Computed values

formula & system & theory & remark & result \\
\hline
WOF$_4$* + Si* → WOF$_3$* + SiF* step on the (110) surface of W & - & rev-vdW-DF2 & this method puts whole depositions too far uphill & reaction energy at infinite separation of the adsorbed species -1.07 eV \\
SiMe3(OEt) adsorbed on bare Co(0001) & coverage 0.68 per nm², intact & r²SCAN+rVV10 & - & net QTAIM charge of the adsorbate -0.05 e; adsorbate-induced work function change -0.98 eV; unsigned net spin moment of the adsorbate by Hirshfeld population analysis 0.06 Bohr magnetons \\
splitting of chemisorbed BBB into adsorbed B2 and a boron adatom on Si-terminated WSi$_2$(112) with the tetragonal structure & - & harmonic transition-state theory on optB88-vdW//rev-vdW-DF2 & the same calculation in rev-vdW-DF2 missed its lab check on barriers; the surface itself rearranges; a lower path, on which other bonds change too, may exist; only an estimate, as no saddle converged & base-10 logarithm of the forward reaction rate constant in s⁻¹ at 200 °C 1.5; base-10 logarithm of the forward reaction rate constant in s⁻¹ at 300 °C 3.5; base-10 logarithm of the forward reaction rate constant in s⁻¹ at 400 °C 4.9 \\
underdense amorphous InGaZnO$_4$ of density 5.53 g/cm³ & Zn atom (bonded to 4 O; 3.40 Å from the defect) at interstitial H (charge -1; as a hydroxyl; nearest metals Zn at 2.4 Å, In at 2.5 Å, In at 2.5 Å, In at 2.6 Å and Ga at 2.9 Å) & r2SCAN & such values missed their lab check; a learned potential made the glass; it may ionize in a larger cell; metals trap two of the electrons, and in HSE06 such forms are almost never as stable as charge +1 & ⁶⁷Zn NMR quadrupolar coupling parameter C_Q 23.1 MHz; electric-field-gradient (EFG) asymmetry η 0.83 \\
CCC(CH$_3$)CO* + O* → CCC(CH$_2$)CO* + OH* step on the (10$\bar{1}$5) surface of Ru & - & harmonic transition-state theory on r²SCAN+rVV10//rev-vdW-DF2 & the same calculation in rev-vdW-DF2 missed its lab check on barriers & common logarithm of the rate constant of the forward reaction in s⁻¹ per site, at 200 °C and unit coverages -1.5; common logarithm of the rate constant of the forward reaction in s⁻¹ per site, at 300 °C and unit coverages 0.8; common logarithm of the rate constant of the forward reaction in s⁻¹ per site, at 400 °C and unit coverages 2.5; lg(k$_{rev}$/s⁻¹) at 300 °C, site-normalised, unit coverages 4.0 \\
gas-phase negative ion formation via e⁻ + InCl$_3$(NH$_3$) → InCl$_2$(NH$_3$)⁻ + Cl & - & ωB97M-V//ωB97X-D3(BJ) & not checked against measurements & thermochemical reaction threshold ΔE(0 K) 1.32 eV \\
Pca2₁ HfO$_2$ with 12.5% Gd on cation sites, compensated by vacancies on 3.12% of O sites & mechanically free, single SQS configuration Hf$_{28}$Gd$_4$O$_{62}$, uniform polarization flip, spacer layers turn polar and polar layers turn into spacers & LDA & the same calculation in r2SCAN+rVV10 missed its lab check; real films switch at far lower fields & intrinsic coercive field for forward switching, from the steepest slope of the energy path 8.4 MV/cm; intrinsic coercive field from max. dE/dP along the path, backward switching 2.2 MV/cm \\
c-silicon & Bi$_\text{Si}$–Zn$_\text{Si}$ center, total magnetic moment 1 μB for q = 0 and 0 μB for q = -1 & HISS + one-dimensional multiphonon theory with HSE06 coupling & the carrier changes its orbital on the way; from an extrapolated curve; other routes probably dominate; such values missed their lab check badly, and real capture can be far faster & σ$_n$ (direct multiphonon, 300 K, q = 0) 3.8e-24 cm² \\